{"formula": "Ta4TiC5", "sg": "Immm", "case": "(010) surface, 4.4 Å film", "xc": "DFT (r2SCAN)", "surface formation energy [J/m^2]": 1.9}
{"formula": "Al₃Mn", "sg": "P4₂/mnm, No. 136", "case": "(100) surface, 15.5 Å thick film", "xc": "DFT (r2SCAN)", "surface formation energy [J/m^2]": 1.6}